compound  space group  case  method  calculated energy gap [eV]  measured
Co2CsP2  I4/mmm  [001] axis strained by +1.6%, remaining dimensions unchanged  HSE06  0.00  -
cassiterite (tin dioxide)  -  shear strain of +3% between the [001] and [110] directions  PBEsol  0.91  unstrained SnO2 (rutile, P42/mnm): band gap = 3.5 eV
Li3ClBr2  Imm2  -  CAM-B3LYP  9.16  -
Li2TlAsI6  R-3  -  RS-DDH  2.87  -
CuRu4Ti3  R-3m  in the Ti3Ru4Al lattice  HSE06  0.00  -
BaO7Si2Zr  C2  in the SrZrSi2O7 lattice  PBE0  7.03  -
ordered Mn2Ga0.5Al0.5  Cmmm  -  HSE06  0.00  -
InMgRhTi  F-43m  -  TPSSh  0.89  -
Al2AuMg4Pd3  C2  -  r²SCAN  0.00  -
MoNb7  P4/mmm  -  PBEsol  0.00  -
Al4As2PSb  I-4  in the Ga4PAs2Sb lattice  HSE06  1.68  -
Ba2LaO6Ta  R-3  -  LDA  3.64  -